DFT results

- SC16 GaAs: DFT (r2SCAN) mass per unit volume 5.697 g/cm3, avg. NN distance r$_{NN}$ 2.414 Å, unit-cell edge length a 6.961 Å, shortest interatomic distance involving Ga 2.414 Å; vs lab value: GaAs (F-43m): density = 5.32 g/cm³ (semi-insulating)
- hexagonal LiTaO$_{2}$ (P6$_{3}$/mmc): DFT (r2SCAN) mass per unit volume 9.612 g/cm3, avg. NN distance r$_{NN}$ 2.114 Å, unit-cell edge length a 2.894 Å, c-axis lattice parameter 10.47 Å, mean distance d$_{avg}$ of the 6 nearest atoms from the Ta site 2.141 Å
- cubic MgScCu$_{4}$ (F$\bar{4}$3m): DFT (r2SCAN) mass per unit volume 6.259 g/cm3, avg. NN distance r$_{NN}$ 2.611 Å, unit-cell edge length a 7.002 Å, mean distance d$_{avg}$ of the 16 nearest atoms from the Sc site 2.936 Å
- orthorhombic Be$_{4}$Te$_{3}$O (Amm2): DFT (r2SCAN) mass per unit volume 4.723 g/cm3, avg. NN distance r$_{NN}$ 2.056 Å, unit-cell edge length a 3.813 Å, lattice parameter b 9.183 Å, c-axis lattice parameter 8.733 Å, average bond length from O to its 4 closest atoms 1.898 Å